Calculated properties

amorphous SiO<sub>2</sub>/predominantly crystalline HfO<sub>2</sub> with an oxide layer of 75% beryllium and 25% indium
functional: r²SCAN
remark: a learned potential made the glass
Vth change: 0.143 V
Δt (thickness added to the stack): 1.472 Å
energy relative to the crystalline oxide, normalised per cation: 0.478 eV

amorphous SiO2/largely crystalline HfO2 with an oxide layer of 50% In and 50% Sr
functional: r²SCAN
remark: a learned potential made the glass
Vth change: -0.814 V
Δt (thickness added to the stack): 2.418 Å
energy relative to the crystalline oxide, normalised per cation: -0.475 eV

amorphous SiO<sub>2</sub>/predominantly crystalline HfO<sub>2</sub> with an oxide layer of 75% titanium and 25% tantalum
functional: r²SCAN
remark: a learned potential made the glass
Vth change: -0.002 V
Δt (thickness added to the stack): 2.678 Å
energy relative to the crystalline oxide, normalised per cation: 0.156 eV

amorphous SiO<sub>2</sub>/predominantly crystalline HfO<sub>2</sub> with an oxide layer of 75% dysprosium and 25% scandium
functional: r²SCAN
remark: a learned potential made the glass
Vth change: -0.432 V
Δt (thickness added to the stack): 2.452 Å
energy relative to the crystalline oxide, normalised per cation: 0.030 eV

amorphous SiO<sub>2</sub>/predominantly crystalline HfO<sub>2</sub> with an oxide layer of 50% aluminum and 50% dysprosium
functional: r²SCAN
remark: a learned potential made the glass
Vth change: -0.203 V
Δt (thickness added to the stack): 2.230 Å
energy relative to the crystalline oxide, normalised per cation: 0.156 eV

amorphous SiO2/largely crystalline HfO2 with an oxide layer of 50% Lu and 50% Nb, at 3.6×10¹⁴ cations/cm²
functional: r²SCAN
remark: a learned potential made the glass; this method failed its lab check
Vth change: -0.045 V
Δt (thickness added to the stack): 1.471 Å
energy relative to the crystalline oxide, normalised per cation: 0.085 eV

amorphous SiO<sub>2</sub>/predominantly crystalline HfO<sub>2</sub> with an oxide layer of 75% praseodymium and 25% strontium
functional: r²SCAN
remark: a learned potential made the glass
Vth change: -0.801 V
Δt (thickness added to the stack): 2.737 Å
energy relative to the crystalline oxide, normalised per cation: -0.679 eV

amorphous SiO<sub>2</sub>/predominantly crystalline HfO<sub>2</sub> with an oxide layer of 75% barium and 25% vanadium
functional: r²SCAN
remark: a learned potential made the glass
Vth change: -1.229 V
Δt (thickness added to the stack): 3.204 Å
energy relative to the crystalline oxide, normalised per cation: -1.450 eV

amorphous SiO<sub>2</sub>/predominantly crystalline HfO<sub>2</sub> with an oxide layer of 75% gallium and 25% samarium
functional: r²SCAN
remark: a learned potential made the glass
Vth change: -0.118 V
Δt (thickness added to the stack): 2.272 Å
energy relative to the crystalline oxide, normalised per cation: 0.191 eV

amorphous SiO2/largely crystalline HfO2 with an oxide layer of 75% Al and 25% Ag
functional: r²SCAN
remark: a learned potential made the glass
Vth change: -0.353 V
Δt (thickness added to the stack): 1.990 Å
energy relative to the crystalline oxide, normalised per cation: 0.341 eV

amorphous SiO<sub>2</sub>/predominantly crystalline HfO<sub>2</sub> with an oxide layer of 50% aluminum and 50% thulium
functional: r²SCAN
remark: a learned potential made the glass
Vth change: -0.088 V
Δt (thickness added to the stack): 2.242 Å
energy relative to the crystalline oxide, normalised per cation: 0.296 eV

amorphous SiO<sub>2</sub>/predominantly crystalline HfO<sub>2</sub> with an oxide layer of 75% germanium and 25% indium
functional: r²SCAN
remark: a learned potential made the glass
Vth change: -0.107 V
Δt (thickness added to the stack): 2.643 Å
energy relative to the crystalline oxide, normalised per cation: 0.327 eV